Compound & Symmetry & System & Method & Remark & Result & lab value \\
\hline
RhTi2 & I4/mmm, tetragonal & -2.4% biaxial strain in the (001) plane & HISS & - & volume 14.6 Å³/atom & - \\
MgPtAgIn & F-43m & - & SG4 & - & lowest optical phonon at the zone centre (negative if imaginary) 86.72 cm⁻¹ & - \\
Al4InP5 & R3m, rhombohedral & at 1.5 GPa & hybrid DFT (HSE06) & without LO-TO splitting & top optical phonon 489 cm-1 & - \\
Ga5InBAs7 & R3m, rhombohedral & - & vdW-DF2 & doubtful: it includes the strain energy of another functional's geometry & energy of formation -0.08 eV/atom & - \\
VNb3Ta2 & R-3m, rhombohedral & - & PET-OMAD-S (machine-learned potential) & - & transverse speed of sound in a polycrystal 1.749 km/s; elastic Debye temperature 228.5 K & - \\
GaScLi2Se4 & I-4, tetragonal & - & DD-r2SCANH & - & theoretical smallest direct gap 4.051 eV & - \\
Zn2Y3Sr & P4/mmm, tetragonal & - & hybrid DFT (HSE06) & - & density of states within about 0.2 eV of the Fermi level 1.020 states/eV per atom & - \\
zircon (ZrSiO4) & - & +4.5% biaxial strain in the (110) plane & r2SCAN+D3(BJ) & - & static permittivity 14.8 & unstrained ZrSiO4 (zircon, I41/amd): static permittivity = 12 (293 K) \\